Computed values

1. pristine W(110), HfCl4 adsorbed on a full inhibitor layer of trichloro(propyl)silane (bound by Si(nPr)Cl3 → SiC3H7* + 3 Cl*; 1.3 per nm²), 1.48 nm² supercell, gas pressure 10 Pa: transition-state theory on r²SCAN+rVV10 (remark: not checked against measurements; with estimated vibrations) log10(equilibrium coverage) of the molecularly adsorbed species at 250 °C, as a fraction of sites and with reactions neglected -4.7
2. Cl-capped silicon (100)-(2×1) surface, one Cl on each atom of the dimers, methylsilane adsorbed, 1.18 nm² supercell, gas pressure 10 Pa: transition-state theory on optB88-vdW//r²SCAN+rVV10 (remark: not checked against measurements) log10(equilibrium coverage) of the molecularly adsorbed species at 250 °C, as a fraction of sites and with reactions neglected -8.4
3. amorphous SiO2 with 4.1 OH per nm², dicarbonyl(cyclopentadienyl)(ethyl)ruthenium adsorbed on a full inhibitor layer of (dimethylamino)trimethylsilane (bound by SiMe3(NMe2) + H* → SiC3H9* + C2H7N; 2.8 per nm²), less one molecule per cell,, 1.45 nm² cell, gas at 10 Pa: transition-state theory on optB88-vdW//r²SCAN+rVV10 (remark: not checked against measurements; one patch of a glass that a learned potential made; the slab has a lower form; with estimated vibrations) log10(equilibrium coverage) of the molecularly adsorbed species at 250 °C, as a fraction of sites and with reactions neglected -5.7
4. model native oxide of W: a-WO3, 4.1 OH nm⁻², trichloro(cyclopentadienyl)hafnium adsorbed, 1.46 nm² supercell, gas pressure 10 Pa: transition-state theory on HSE06-D3(BJ)//r²SCAN+rVV10 (remark: not checked against measurements; one patch of a glass that a learned potential made) log10(equilibrium coverage) of the molecularly adsorbed species at 250 °C, as a fraction of sites and with reactions neglected -2.2